DFT results

[transition-state theory on r2SCAN+rVV10 (no better than guessing on published processes)] bare Ru(0001) versus α-cristobalite SiO2(101) with 4.9 Si-H per nm², initial uptake of tricarbonyl(trimethylenemethane)ruthenium after the inhibitor (dimethylamino)trimethylsilane (100 Pa; a full layer wherever it stays), partial pressure of the precursor: 10 Pa (remark: this method missed its lab check on sticking probabilities; first steps on ideal surfaces, not a film's selectivity; this approach missed its lab check on selectivity; uptake on H-terminated cristobalite may be too high; uptake on Ru(0001) is rough): log10 of the uptake rate on Ru(0001) over that on H-terminated cristobalite (150 °C) = 7.0, log10 of the uptake rate on Ru(0001) over that on H-terminated cristobalite (250 °C) = 5.2, log10 of the uptake rate on Ru(0001) over that on H-terminated cristobalite (350 °C) = 4.0